Computed values

According to PW91, B2AsSb in #156 has a minimum optical phonon frequency ω_min at the Γ point (imaginary modes negative) of 107.1 1/cm.

At the r²SCAN level, strontium aluminum tantalate in #123 (under biaxial strain of +1.5% in the (110) plane, other dimensions fixed) shows a theoretical minimum vertical band gap of 2.033 eV.

According to SevenNet-0 (machine-learned potential), B2NSb in #156 (remark: doubtful: it relaxed to a cell whose proportions differ from the given one's by over 8%) has an enthalpy of formation of 0.50 eV atom⁻¹.

At the rSCAN level, HfSnO4 in #8 (remark: doubtful: it includes the strain energy of another functional's geometry) shows an enthalpy of formation of -2.84 eV atom⁻¹.

At the GGA-PBEsol level, MgHfTiO5 in #38 (under biaxial strain of -3% in the (100) plane) shows a theoretical band gap of 3.14 eV.

According to HSE06@PBE, BAlP2 in #115 has a theoretical minimum vertical band gap of 1.465 eV.

At the GGA-PBEsol level, CdHgZn2Te4 in P3m1 shows an enthalpy of formation of -0.31 eV atom⁻¹.

At the GGA-PBEsol level, MnRuCo2Pt2Ni2 in #123 shows a theoretical band gap of 0.00 eV.

At the HSE level, Sr3Zr2O7 in #139 shows a theoretical band gap of 4.75 eV.

At the GGA-PBEsol level, Fe14CoNi in #65 (under biaxial strain of -1% in the (001) plane) shows a magnetization M of 2.16 μB/atom.

At the PBE0@PBE level, Ga2Al4As3Sb3 in #8 (applied [100]–[010] shear of +2.25%) shows a theoretical band gap of 1.62 eV.

At the r²SCAN level, CdSb2TiS6 in R3 (on the lattice of MgSb2TiS6) shows a theoretical band gap of 0.91 eV.

At the GGA-PBE level, YSc2In2N5 in #8 (under biaxial strain of -2% in the (001) plane) shows an average in-plane stress (tensile positive) of -7.376 GPa.

According to PBE+D3, AgCuAs2S2 in #31 (under biaxial strain of -3% in the (010) plane) has a DOS near E_F (about ±0.4 eV) of 0.078 states/eV per atom.

At the PBE+D3(BJ) level, 4H-tin disulfide shows a mean atomic volume of 22.6 A^3/atom.

According to GGA-PBE, HfWO5 in #107 (remark: doubtful) has a m_h* (harmonic average over directions) of 1.605 m_e.